Compound	Space group	System	Method	Calculated least direct gap [eV]	experimental value
monoclinic KLuW₂O₈	-	-	rev-vdW-DF2	3.49	-
zinc selenide (ZnSe)	-	r2SCAN-optimized structure	evGW0	2.93	band gap 2.6 eV (0 K)
wurtzite ZnS	No. 186	-	HSE06	3.35	band gap 3.91 eV (2H, 2 K, gap at Gamma)
sodium oxide (Na₂O₂)	No. 189	-	HSEsol	4.50	-